Within optB88-vdW//rev-vdW-DF2, BF3 adsorbed on Ru(0001) (remark: the same calculation in rev-vdW-DF2 missed its lab check) is found to have an adsorption energy, with more negative values meaning stronger binding of -0.27 eV and a ΔEf (vs. HF(g), BH₃(g), H₂(g)) of -4.50 eV.
Within r²SCAN+rVV10, MoOCl4 adsorbed on bare α-Al2O3(0001) (coverage 0.73 per nm², intact) (remark: not checked against measurements; partly dissociated, with a bond stretched by over 18%; a bond of the surface opens) is found to have an Ead (negative values indicate attraction to the surface) of -2.82 eV.
Within r²SCAN+rVV10, Hf(OMe)4 adsorbed on α-cristobalite SiO2(101) with 4.9 single silanols per nm² (coverage 0.61 per nm², intact) (remark: this method missed its lab check; counts from the monomer, though the vapour can be largely dimers) is found to have an Ead (negative values indicate attraction to the surface) of -1.65 eV.
Within rev-vdW-DF2, AlH2(iPr-amd) adsorbed on Al/Ni-terminated NiAl(110) (iPr-amd: N,N'-diisopropylacetamidinate) (remark: this method missed its lab check) is found to have an adsorption energy, with more negative values meaning stronger binding of -2.29 eV and an E_form using solid Al and CH₄, NH₃ and H₂ gases as references of 3.93 eV.
SiH3(NMe2) adsorbed on bare monoclinic HfO2(-111) (coverage 0.76 per nm², intact) was studied in HSE06-D3//r²SCAN+rVV10 (remark: not checked against measurements), where its Ead (negative values indicate attraction to the surface) equals -2.05 eV.
HCl adsorbate on 4H-SiC(0001) with a complete Si–OH termination layer (coverage 1.02 per nm², intact) was studied in HSE06-D3//r²SCAN+rVV10 (remark: not checked against measurements; an idealized termination), where its Ead (negative values indicate attraction to the surface) equals -0.33 eV.
CH₄ at the θ-TaN(0001) surface, fully NH-terminated on the next N sites (coverage 1.12 per nm², intact) was studied in r²SCAN+rVV10 (remark: not checked against measurements; an idealized termination), where its Ead (negative values indicate attraction to the surface) equals -0.15 eV.
Within r²SCAN+rVV10 in VASP, trifluoroacetylacetone (enol) adsorbed on bare Co(0001) (coverage 1.19 per nm², intact) (remark: this method missed its lab check) is found to have an Ead (negative values indicate attraction to the surface) of -1.64 eV.
Within optB88-vdW//rev-vdW-DF2, adsorbed SiF₃I on Si-terminated tetragonal MoSi₂(112) (remark: the same calculation in rev-vdW-DF2 missed its lab check) is found to have an adsorption energy, with more negative values meaning stronger binding of -0.46 eV and a formation energy ΔEf with respect to gaseous HF, SiH₄, HI and H₂ of -5.06 eV.
Within CCSD(T)-corrected RPA+rSE//r²SCAN+rVV10, H2S adsorbed on β-Si3N4(0001) with 6.0 F and 6.0 NH per nm² (coverage 0.67 per nm², intact) (remark: not checked against measurements) is found to have an Ead (negative values indicate attraction to the surface) of -0.26 eV.
AlMe2Cl adsorbed on AlN(10-10), with one F on each top Al and one H on each top N (coverage 1.08 per nm², intact) was studied in ωB97M-V//r²SCAN+rVV10 (remark: not checked against measurements; counts from the monomer, though the vapour can be largely dimers), where its Ead (negative values indicate attraction to the surface) equals -1.19 eV.
atomic N adsorbed on fluorinated β-Ga2O3(010), with 2.9 terminal F and 8.7 bridging F per nm² (coverage 0.73 per nm²) was studied in ωB97M-V//r²SCAN+rVV10 (remark: not checked against measurements; the surface is metastable, as it has a lower form; a bond of the surface opens), where its Ead (negative values indicate attraction to the surface) equals -0.96 eV and its adsorption energy relative to ½ N₂ equals 4.05 eV.
CH₃CH(CH₃)CH₃ adsorbed on Ru/Si-terminated CsCl-type RuSi(110) was studied in r²SCAN+rVV10//rev-vdW-DF2 (remark: the same calculation in rev-vdW-DF2 missed its lab check), where its adsorption energy, with more negative values meaning stronger binding equals -0.57 eV and its E_f (vs. CH₄(g), H₂(g)) equals 1.59 eV.
Within ωB97M-V//r²SCAN+rVV10, H2Se adsorbed on Si(100)-(2×1), with one H on each dimer atom (coverage 0.85 per nm², intact) (remark: not checked against measurements) is found to have an Ead (negative values indicate attraction to the surface) of -0.21 eV.
Within HSE06-D3//r²SCAN+rVV10, HfF₄ adsorbate on a hydroxylated monoclinic ZrO₂(1̄11) surface with a bridging OH coverage of 4.5 per nm² (coverage 0.75 per nm², intact) (remark: not checked against measurements; a bond of the surface opens) is found to have an Ead (negative values indicate attraction to the surface) of -3.87 eV.
Within RPA+rSE@PBEsol//r²SCAN+rVV10, MeNH2 adsorbed on hydroxylated anatase TiO2(001), with 4.7 terminal OH per nm² (coverage 0.78 per nm², intact) (remark: not checked against measurements; the real surface's reconstruction is left out; at best metastable, as a reacted form is lower in r2SCAN+rVV10) is found to have an Ead (negative values indicate attraction to the surface) of -1.13 eV.
Within rev-vdW-DF2, CH2NH adsorbed on Si-terminated Mo3Si(110) (remark: this method missed its lab check) is found to have an adsorption energy, with more negative values meaning stronger binding of -1.70 eV and a ΔEf (vs. CH₄(g), NH₃(g), H₂(g)) of 0.71 eV.
CH₃NCH₂ on Mo(321) was studied in optB88-vdW//rev-vdW-DF2 (remark: the same calculation in rev-vdW-DF2 missed its lab check), where its adsorption energy, with more negative values meaning stronger binding equals -2.58 eV and its ΔEf (vs. CH₄(g), NH₃(g), H₂(g)) equals 0.47 eV.
Within RPBE//rev-vdW-DF2, adsorbed C₂H₂ on Rh(111) with preadsorbed N at 4.0 atoms/nm² (1.01 nm² cell) (remark: the same calculation in rev-vdW-DF2 missed its lab check on clean surfaces) is found to have an adsorption energy, with more negative values meaning stronger binding of -1.83 eV and a shift in adsorption energy vs. the clean surface (positive if weaker) of 0.26 eV.
N₂(ads) on NbSi₂(101̄2) with Si termination was studied in RPBE//rev-vdW-DF2 (remark: the same calculation in rev-vdW-DF2 missed its lab check), where its adsorption energy, with more negative values meaning stronger binding equals -0.04 eV and its E_f (vs. NH₃(g), H₂(g)) equals 1.57 eV.
Within ωB97M-V//r²SCAN+rVV10, CH4 adsorbed on fluorinated bixbyite Y2O3(111), with 3.1 bridging F per nm² (coverage 0.52 per nm², intact) (remark: not checked against measurements) is found to have an Ead (negative values indicate attraction to the surface) of -0.32 eV.
PH3 adsorbed on bare Ge(100), with buckled dimers (p(2×2)) (coverage 0.78 per nm², intact) was studied in RPA+rSE@PBEsol//r²SCAN+rVV10 (remark: not checked against measurements), where its Ead (negative values indicate attraction to the surface) equals -0.89 eV.
HNMe2 adsorbed on bare CoSi2(111), ending in a Si-Co-Si trilayer (coverage 0.91 per nm², intact) was studied in r²SCAN+rVV10 (remark: not checked against measurements), where its Ead (negative values indicate attraction to the surface) equals -1.53 eV.
Within HSE06-D3//r²SCAN+rVV10, AlMe2(OiPr) adsorbed on bare bixbyite In2O3(111) (coverage 0.56 per nm², intact) (remark: not checked against measurements; counts from the monomer, though the vapour can be largely dimers; at best metastable, as a reacted form is lower in r2SCAN+rVV10) is found to have an Ead (negative values indicate attraction to the surface) of -3.34 eV.